Computed values

Compound & System & Functional & Result \\
\hline
Ca/Si co-substituted Al0.75Sc0.25N in the layered hexagonal phase, kept flat, with cation-site fractions of 4.17% and 4.17%, respectively & stress-free, one quasi-random Al32Sc12Si2Ca2N48 cell & r2SCAN+rVV10 & mean Bader charge of Al 2.51 e; mean Bader charge of Si 3.11 e; mean Bader charge of Sc 1.88 e; mean Bader charge of Ca 1.39 e; mean Bader charge of N -2.33 e \\
rock salt-type Al0.67Sc0.33N:Zn,Ti (8.33% Zn, 8.33% Ti, relative to all cations) & stress-free, one quasi-random Al24Sc16Ti4Zn4N48 cell & r2SCAN+rVV10 & mean Bader charge of Al 2.52 e; mean Bader charge of Sc 1.89 e; mean Bader charge of Zn 1.15 e; mean Bader charge of Ti 2.08 e; mean Bader charge of N -2.16 e \\